Simulation summary

cubic F6FeTa [Fm-3m, #225], [001] axis strained uniaxially by +2%
functional: DFT-r2SCAN
ρ: 4.426 g/cm^3
mean nearest-neighbour distance: 1.970 angstrom
shortest Ta–neighbor distance in the first coordination shell: 1.951 angstrom
longest Ta bond length in the first coordination shell: 1.965 angstrom
mean ε_trans: -0.162 %

CdHgSe2 [P-4m2], at 8 GPa
functional: DFT-r2SCAN
average volume per atom: 25.9 A^3/atom

tetragonal Au2Hf [I4/mmm, #139], with the lattice vectors of TiAu2
functional: PET-OMat-S (machine-learned potential)
minimum optical phonon frequency ω_min at the Γ point (imaginary modes negative): 124.3 1/cm

tetragonal AgAlHg2S4 [I-42m, #121]
functional: DFT-PBEsol
remark: doubtful: two programs disagree under PBEsol
direction-averaged lattice contribution to the thermal conductivity at 300 K: 0.787 W/mK
in-plane (⊥ c) lattice thermal conductivity at 300 K: 0.862 W/mK
c-axis lattice thermal conductivity at 300 K: 0.637 W/mK
average κ_L at 300 K (isotopically pure): 0.788 W/mK

orthorhombic Hg2MgSe2Te [Imm2, #44]
functional: DFT-r2SCAN
hole conductivity effective mass (directional harmonic mean): 0.134 m0

tetragonal AlGa2N4Sc [P-4m2, #115]
functional: optB88-vdW
incompressibility: 169 GPa

alpha-B [R-3m], -0.75% uniaxial strain along [11-20]
functional: DFT-PBEsol
remark: without LO-TO splitting
maximum zone-center phonon frequency (no LO-TO splitting): 1186 1/cm

tetragonal Al3Ru4W [I4/mmm, #139], [100] axis strained uniaxially by -2.25%
functional: DFT-r2SCAN
density of electronic states g(E) within roughly 0.2 eV on either side of the Fermi level: 0.288 states/eV per atom
σ (uniaxial, tension positive): -8.142 GPa

trigonal Ga3LiSc2 [P3m1, #156]
functional: DFT-PBEsol
density of electronic states g(E) within roughly 0.2 eV on either side of the Fermi level: 0.336 states/eV per atom
VRH shear modulus G: 55.85 GPa
polycrystalline Young's modulus (Hill): 134.1 GPa
single-crystal elastic constant C11: 148.7 GPa
single-crystal elastic constant C12: 48.91 GPa
single-crystal elastic constant C13: 38.36 GPa

trigonal GaSbSn [P-3m1, #164], [1-100] axis strained uniaxially by -3%
functional: OFR2
theoretical energy gap: 0.00 eV

trigonal Cl6GaGeRb [P312, #149]
functional: DFT (LDA)
enthalpy of formation: -1.36 eV atom⁻¹

monoclinic ordered Sn0.5Ge0.5Se2 [C2, #5], [100] axis strained uniaxially by -3%
functional: vdW-DF2
remark: without LO-TO splitting
maximum zone-center phonon frequency (no LO-TO splitting): 247 1/cm

tetragonal AgScSe2 [P-421m, #113]
functional: TM
electron effective mass: 0.89 m0

monoclinic HfSe2Te2Ti [P2/m, #10], [010] axis strained uniaxially by +2%
functional: DFT (LDA)
density of electronic states g(E) within roughly 0.2 eV on either side of the Fermi level: 0.308 states/eV per atom
strain energy E_s: 2.371 meV/atom
σ (uniaxial, tension positive): 1.518 GPa

orthorhombic HgMg2SeTe3Zn [Amm2, #38]
functional: vdW-DF3-opt1
remark: doubtful: it includes the strain energy of another functional's geometry
enthalpy of formation: -0.58 eV atom⁻¹

trigonal Al8CuRhW2 [P312, #149]
functional: MACE-MPA-0 (machine-learned potential)
average volume per atom: 14.9 A^3/atom